Calculated properties

Calculations on the (11-20) face of trigonal GaAl3As2Sb2 (P3m1) (4.2 Å film) with DFT-PBEsol yield a conduction band minimum below the vacuum level of 3.85 eV.

With DFT-r2SCAN, we obtain for the (001) surface of LaAuS2 (Pmma) (11.5 Å film) a conduction band minimum below the vacuum level of 3.53 eV.

With DFT (LDA), we obtain for a 2D sheet of rhombohedral Po2Bi2S (R-3m) (2 layers) a conduction band minimum below the vacuum level of 4.61 eV.

With DFT (LDA), we obtain for the (110) surface of Tl4ZrTe4 (C2/m) (12.1 Å film) a conduction band minimum below the vacuum level of 3.94 eV.

Calculations on a 2D sheet of orthorhombic AuHS (Aem2) (2 layers) with r2SCAN+D3(BJ) yield a conduction band minimum below the vacuum level of 2.78 eV.

Calculations on a (110)-oriented slab of Rb2TeO2F4 (about 10 Å thick ({10-10} on the underlying hexagonal axes)) with DFT-PBEsol yield a conduction band minimum below the vacuum level of 2.66 eV.

Calculations on the (1 0 0) face of tetragonal In4SnTe5 (I4/mmm) (4.4 Å film) with DFT-PBEsol yield a conduction band minimum below the vacuum level of 4.32 eV.

With BEEF-vdW, we obtain for the (0 1 0) face of monoclinic In2ZrF6 (C2/m) (7.7 Å film) a conduction band minimum below the vacuum level of 3.47 eV.

With vdW-DF3-opt1, we obtain for the (0 0 1) face of orthorhombic bismuth oxysulfide (Bi2O2S) (Pnnm) (7.6 Å film) a conduction band minimum below the vacuum level of 3.47 eV.

Calculations on a 2D sheet of monoclinic MnPdO4 (C2/m) (2 layers) with DFT-r2SCAN (remark: not the ground state) yield a conduction band minimum below the vacuum level of 6.58 eV.

Calculations on the (0 0 1) face of tetragonal GeSi2 (I41/amd) (12.4 Å film, hydrogen-capped) with HSE12s yield a conduction band minimum below the vacuum level of 3.67 eV.

Calculations on the (11-20) face of trigonal MgPb2SSe2 (P3m1) (4.1 Å film) with DFT-HSE06 yield a conduction band minimum below the vacuum level of 2.71 eV.